Simulation summary

Crystal, Symmetry, System, Functional, Remark, Result
"isolated Au(ads) on biaxially strained Al(111) (ε = −1.5%, compressive)", -, -, r2SCAN+rVV10, -, energy change on exchange with a surface atom 0.284 eV
F diffusion along the coincidence interface of Rh(111) with N-terminated wurtzite AlN(000-1), -, "4:3 supercell match, relative rotation 30°, with the strain (-0.1% and -0.1%) applied to AlN", DFT-r2SCAN, this method missed its lab check; an idealized interface, migration energy of the F–vacancy pair on Rh sites along [1̄01] 1.54 eV; migration energy of the F–vacancy pair on Rh sites along [12̄1] 1.54 eV
dititanium nitride, "P4₂/mnm, tetragonal", "yttrium diffusion by exchange with a vacancy, Ti-site substitutional–vacancy pair, vacancy also on the Ti site", DFT-r2SCAN, not checked against measurements; activation energies built on it missed their lab check, "migration energy along [001] 2.47 eV; upper-bound activation energy for migration in three dimensions 2.60 eV; E_saddle,max (solute hops) − E_min (solute–vacancy pair) 1.05 eV"
w-aluminum nitride, -, "(V_N–Ga_Al) defect complex, charge -2, spin 1/2, about Cs symmetry, nucleus: Al with 4 N at 1.86 to 1.90 Å, 5.25 Å from the atom with the most spin, mean of 2 alike", DFT-HSE06, -, quadrupole coupling constant CQ(²⁷Al) -2.96 MHz; asymmetry parameter of the electric-field-gradient (EFG) tensor 0.71; integrated spin magnetization in the atom's Voronoi volume 0.010 electrons; s contribution to the site's PAW-sphere spin magnetisation 0.003 electrons; Np↑ − Np↓ in the atom's PAW sphere 0.003 electrons; d-projected spin magnetization within the atom's PAW sphere 0.001 electrons
homogeneous gas reaction in which Rh(CH₂CHCH₂)(CO)₂ oxidatively adds CH₃OH to afford RhH(CH₂CHCH₂)(CH₃O)(CO)₂, -, -, ωB97X-D3(BJ), the path may end in a higher isomer of the product, Hirshfeld charge on Rh in the product 0.36 e
clean Ge(100)-p(2×2) with buckled dimers, -, "C atom (in C2H6N; bonded to 3 H and N; one of 2 alike) of the adsorbed product of the step Zr(NMe2)4 → Zr(NMe2)3* + NMe2*, at a coverage of 0.78/nm²", r2SCAN on r2SCAN+rVV10 geometries, the product may have lower forms, "Q_Bader of C (ground state) 0.41 e; Bader charge on C in the core-hole state, including the charge of the hole -0.78 e; extra electrons in the adsorbate's Bader volumes with the core hole relative to the ground state (overestimate of charge transfer) 0.18; range (max − min) of C 1s shifts over like atoms in the initial-state approximation 0.10 eV"
amorphous In₂O₃ (a-In₂O₃), -, "O atom (bonded to 4 In; 1.74 Å from the defect) at interstitial H (charge +1; as a hydroxyl; nearest metals In at 2.6 Å, In at 2.6 Å, In at 2.6 Å, In at 2.7 Å and In at 2.8 Å)", DFT-r2SCAN, "not checked against measurements; a learned potential made the glass; without the cell's charged background, about 0.2 eV higher per unit of positive charge; with the core hole its sign may differ", "initial-state oxygen 1s core-electron binding energy minus its mean value in the film without defects 0.52 eV; ΔEB(O 1s, initial state) with respect to the same site in the defect-free cell 0.22 eV"
C diffusion along the Σ9 (114)[1-10] symmetric tilt grain boundary in bcc Mo, -, -, DFT-r2SCAN, this method missed its lab check, E_seg relative to the most stable bulk Mo site (negative = bound) -2.73 eV
"initially bare amorphous HfO2, then modified (O replaced by 2 Cl: 5.0 per nm²)", -, "recoil ejection of HfCl3 from the surface, kick along the outward normal to the group HfCl3 as a whole, which has 1 Hf-O and 2 Hf-Cl bonds to the surface and whose Hf lies 1.94 Å below the highest atom, 1.19 nm² cell at 0 K, one trajectory after a recoil of 2.429 eV, the departing fragment being the kicked atoms with any ligands that hung on them, less any that have broken away", r2SCAN molecular dynamics, "may be off, as the trajectory didn't conserve energy well; a learned potential made the glass", kinetic energy of the departing fragment along the surface normal at t = 41.04 fs 1.85 eV; kinetic energy of the departing fragment along the surface normal at t = 92.04 fs 1.24 eV; kinetic energy of the departing fragment along the surface normal at t = 152.04 fs 0.80 eV; kinetic energy of the departing fragment along the surface normal at t = 239.04 fs 0.36 eV; kinetic energy of the departing fragment along the surface normal at t = 356.03 fs 0.30 eV; kinetic energy of the departing fragment along the surface normal at t = 500.03 fs 0.09 eV
tantalum carbide, "Fm3̄m, cubic", -, PBEsol on rescaled r2SCAN geometries, not checked against measurements, bulk Sharvin conductance per unit area in the [12̄1] direction at room temperature 1.12 ×10¹⁵ S/m²
amorphous gallium-zinc oxide (1:1 Ga:Zn), -, H on metal at an O vacancy holding one H (charge +1), HSE06 on r2SCAN geometries, "such values missed their lab check, which had only other elements; a learned potential made the glass; some sites include a lasting rearrangement of the glass", "average absolute value of C_Q(²H) across 24 sites 0.073 MHz; min abs(C_Q) for ²H over 24 sites 0.049 MHz; ²H nuclear quadrupole coupling constant C_Q (absolute value, maximum over 24 sites) 0.109 MHz; SD (1σ) of abs(C_Q) for ²H over 24 sites 0.014 MHz; size of the quadrupole coupling C_Q of ²H, mean over the 11 sites where it's bonded to 1 Ga and 1 Zn 0.075 MHz; average absolute quadrupolar coupling constant C_Q of H-2, 6 sites bonded to 2 Zn 0.076 MHz"
MgF₂ (110) surface, -, "reaction Mg* + 2 F* + 2 PEt3(g) → Mg vacancy + MgF2(PEt3)2(g) at a top Mg atom (originally bonded to 5 F), simulation cell with a 1.58 nm² cross-section parallel to the surface", rev-vdW-DF2//r2SCAN+rVV10, not checked against measurements, overall reaction energy per atom removed 3.47 eV
"wurtzite AlN co-doped with 25% Mg and 25% Hf on the cation sublattice, with the dopants filling adjacent basal planes one after another", -, "Al₂₄Mg₁₂Hf₁₂N₄₈ periodic cell, no epitaxial constraint, relaxed lattice", DFT-HSE06, -, static relative permittivity εr normal to c at constant strain 9.29; static dielectric constant along c at fixed strain 10.33
amorphous InGaZnO₄ generated with a cooling rate of 3 K/ps, -, "O atom (bonded to 3 In; 3.28 Å from the defect) at an O vacancy holding one H (charge -1; as H on metal; the missing O was bonded to 1 In, 1 Ga and 1 Zn; nearest metals Ga at 1.6 Å, In at 1.9 Å, Zn at 1.9 Å, Ga at 3.2 Å and In at 3.5 Å)", LAK on r2SCAN geometries, "such values missed their lab check; a learned potential made the glass; metals trap two of the electrons, and in HSE06 such forms are almost never as stable as charge +1; includes a lasting rearrangement of the glass", C_Q(¹⁷O) 4.14 MHz
the aqueous cleavage of the Si-O bond of SiF3-OSiH3 (a cluster model of SiO2) by acid hydrolysis with H3O⁺, -, "2 further explicit waters, etchant at 1 mol/L, associative path", ωB97M-V/C-PCM//B3LYP-D4, "this method missed its lab check; probably too high, as the hydronium must stay beside the bond", ΔG of the reactant complex vs. separated reactants (25 °C) 36.2 kJ/mol; Gibbs free energy of the first intermediate (adduct) relative to the separated reactants at 25 °C 75.9 kJ/mol; ΔG(separated reactants → TS2) at 25 °C with 2 H transfers in TS2 90.7 kJ/mol; ΔG(separated reactants → adduct Int2) at 25 °C 77.6 kJ/mol; ΔGPC relative to isolated reactants (T = 25 °C) 56.9 kJ/mol
amorphous indium gallium zinc oxide with an atomic ratio of In:Ga:Zn = 2:3:1, -, "O atom (neighbours Ga at 1.83 Å (which has 4 O), In at 2.11 Å (6 O), In at 2.19 Å (6 O)), defect-free quenched configuration #3", HSE06 ΔSCF on r2SCAN geometries, not checked against measurements; a learned potential made the glass, O 1s core-level shift (CLS) from the mean O binding energy in the pristine film -0.61 eV